Calculated properties

Q: What does DFT-r2SCAN give for an interstitial gold atom (Au_{i}) in 4H-silicon carbide (4H polytype, charge +1, on the Si site with 4 C at 1.89 to 1.90 Å, atom: C with 3 Si at 1.80 to 1.82 Å and 1 Au at 2.05 Å, 2.1 Å from the defect)?
A: The Bader charge of C (ground state) is -2.37 e and the change in the Bader charge of C (from the perfect crystal) is 0.36 e.

Task: estimate the r²SCAN with semicore states result for a Ga atom (bonded to 4 O at 1.80 to 1.89 Å) (the lower in coupling of 2 such) in amorphous Ga-Zn mixed oxide with a molar Ga-to-Zn ratio of 5:1 (melt-quench model no. 4, without defects) (remark: such values missed their lab check; a learned potential made the glass).
Answer: quadrupole coupling C_Q of ⁷¹Ga 14.9 MHz

Q: What does r²SCAN ΔSCF on r²SCAN+rVV10 geometries give for an O atom (in COS; bonded to C, and to Si of the surface; accepting an H bond from O) of reacted COS (turned into C2H3OS (with CH3 from the slab, on Si)) on trimethylsilylated α-cristobalite SiO2(101) (2.4 OSiMe3/nm², 2.4 OH/nm²) (surface concentration Γ = 0.61 nm⁻²) (remark: not checked against measurements; one of several forms of this termination; other products may be lower)?
A: The core-level O 1s binding-energy shift (relative to O bonded to C in gaseous COS) is -2.58 eV, the initial-state part of the O 1s shift (relative to O bonded to C in gaseous COS) is -1.24 eV and the final-state (screening) part of the O 1s shift (relative to O bonded to C in gaseous COS) is -1.34 eV.

Task: estimate the r²SCAN with a full core hole result for an O atom (neighbours Ga at 1.81 Å (which has 4 O), Zn at 1.98 Å (5 O), In at 2.09 Å (5 O); 2.96 Å from the defect) at an O vacancy (charge +2; the missing O was bonded to 3 In and 1 Ga; nearest metals Ga at 2.1 Å, In at 2.3 Å, In at 2.4 Å, In at 2.8 Å and Zn at 2.9 Å) in amorphous In-Ga-Zn oxide (In:Ga:Zn = 3:2:1) (remark: such values missed their lab check; a learned potential made the glass; includes a lasting rearrangement of the glass).
Answer: shift of the onset of the O K-edge absorption (relative to the same atom without the defect) -0.29 eV and shift of the centroid of the O K-edge absorption (relative to the same atom without the defect) 0.42 eV

Q: What does one-shot HSE06 on r²SCAN+rVV10 orbitals and geometries give for a polar o-phase (Pca21) ZrO2 (010) film with 6 layers of metal ions and vacuum on both sides (polar axis c, 2×1 cell, bare, 1 La for Zr and 1 interstitial H per 54 Å² cell, dopants in the second cation layer) (remark: not checked against measurements)?
A: The solution energy (taking up hexagonal La2O3 and H2O and giving off monoclinic ZrO2) is -0.926 eV per La.

Task: estimate the r²SCAN ΔSCF result for an In atom (neighbours O at 2.12, 2.12, 2.14, 2.14 and 2.18 Å; nearest metal Ga at 3.27 Å; 2.84 Å from the defect) at interstitial H (charge +1; as a hydroxyl; nearest metals In at 2.4 Å, In at 2.6 Å, Ga at 2.8 Å, In at 2.8 Å and In at 3.0 Å) in amorphous In-Ga mixed oxide with a molar In-to-Ga ratio of 3:1 (remark: not checked against measurements; a learned potential made the glass; includes a lasting rearrangement of the glass; without the cell's charged background, about 0.2 eV higher per unit of positive charge).
Answer: core-level In 3d binding-energy shift (relative to its element's mean in the defect-free film) 0.01 eV

Task: estimate the DD-r²SCAN result for P on Si's site next to a vacancy of Ge in zinc-blende SiGe (F-43m) (an ordered alloy, net spin 0 μB at charge -1 and 1 μB at charge -2) (remark: the same atoms are lower as another defect; such values missed their lab check).
Answer: emission width at 0 K (hole capture at charge -2) 0.11 eV

Task: estimate the DD-PBE0 on HSE06 geometries result for the nitrogen-yttrium pair (N_{O}–Y_{Zr}) in m-zirconia (charge +3, spin 1/2, on the O site with 3 Zr at a mean 2.09 Å, about C1 symmetry, nucleus: Zr with 7 O at 2.02 to 2.35 Å, 3.15 Å from the atom with the most spin) (remark: the isotropic part lacks core polarization).
Answer: axial ⁹¹Zr hyperfine coupling b (A∥ = a + 2b) -2.29 MHz

Task: estimate the DFT-r2SCAN result for an O atom (bonded to 1 Ga and 3 Zn; 3.01 Å from the defect) at interstitial H (charge +1; as a hydroxyl; nearest metals Ga at 2.4 Å, Zn at 2.7 Å, Ga at 2.8 Å, Zn at 2.8 Å and Ga at 3.4 Å) in amorphous Ga-Zn mixed oxide with a molar Ga-to-Zn ratio of 1:1 (remark: such values missed their lab check; a learned potential made the glass).
Answer: quadrupole coupling C_Q of ¹⁷O 2.53 MHz and field-gradient asymmetry η 0.62

Task: estimate the r²SCAN ΔSCF on r²SCAN+rVV10 geometries result for a Mo atom (in a molecule with no bond to the surface; bonded to 6 C) of intact adsorbed Mo(CO)6 on a-InGaZnO4 with OH coverage of 6.9 nm⁻² (surface concentration Γ = 0.86 nm⁻²) (remark: its lab check passed, but had no case like this; one small patch, and a learned potential made the glass; the surface is metastable, as it has a lower form; its calibration, in a metal, may not carry over; less sure for a transition metal in a compound).
Answer: core-level Mo 3d5/2 binding energy (from the vacuum level of the adsorbate-free surface, calibrated to one measured line) 233.68 eV

Task: estimate the r²SCAN on r²SCAN+rVV10 geometries result for a polar o-phase (Pca21) Hf0.5Zr0.5O2 (101) film with 8 layers of metal ions and vacuum on both sides (polar axis [001], Hf planes alternating with Zr planes, O → 2 Cl substitution at a coverage of 1 per 37 Å² on each surface) (remark: not checked against measurements; it may have no barrier to the lower form; only metastable).
Answer: vacuum level at the polarization's positive face minus that at its negative face -1.80 eV

Q: What does DFT-r2SCAN give for substitutional phosphorus on the aluminum site (P_{Al}) in ordered In0.25Al0.75As (P-43m) (atomically ordered alloy)?
A: The Bader charge of the P atom (defect charge +2) is -0.09 e, the Bader charge of the P atom (defect charge +1) is 0.01 e, the Bader charge of the P atom (defect charge 0) is 0.09 e, the Bader charge of the P atom (defect charge -1) is -0.21 e and the Bader charge of the P atom (defect charge -2) is -0.33 e.

Task: estimate the LAK on r²SCAN geometries result for α-Ga2O3 (R-3c) containing 1.3×10²¹ cm⁻³ substitutional Sb on Ga sites (3.12% site fraction) (periodic dopants in the neutral charge state, lattice vectors of the r2SCAN-relaxed undoped host, spin-orbit effects omitted) (remark: not checked against measurements).
Answer: theoretical mean energy of the Sb s level in the gap (above the valence band edge) 2.78 eV, theoretical bottom of the Sb s level in the gap (above the valence band edge) 2.54 eV, theoretical top of the Sb s level in the gap (above the valence band edge) 2.83 eV, filling of the Sb s level in the gap 100 % and share on Sb of the Sb s level in the gap 36 %

Task: estimate the rev-vdW-DF2 result for an ordered monolayer of the phosphonic acid C12H24F3O3P (R-PO(OH)2 → RPO3H* + ½ H2, R = 12,12,12-trifluorododecyl) on clean platinum (111) surface (packing density 4.28 molecules/nm², 2 per supercell) (remark: this kind of calculation missed its lab check).
Answer: monolayer thickness (from the uncoated surface's top atom to the molecules', not counting H) 16.3 Å

Task: estimate the rev-vdW-DF2 result for an ordered monolayer of the alcohol C12H26O (R-OH → RO* + ½ H2, R = dodecyl) on pristine TiN(100) (packing density 3.2 molecules/nm², 2 per supercell) (remark: this kind of calculation missed its lab check).
Answer: monolayer thickness (from the uncoated surface's top atom to the molecules', not counting H) 10.2 Å

Task: estimate the HISS result for Si on C's site near the interface of nitrided SiO2 on 4H-SiC(11-20) (5.3 Å into the 4H-SiC from interface 2, at a site bonded to 4 Si) (remark: one site in one model; one charge is only metastable; the same calculation in HSE06 missed its lab check).
Answer: transition level above valence band of 4H-SiC (+2/+1) -0.09 eV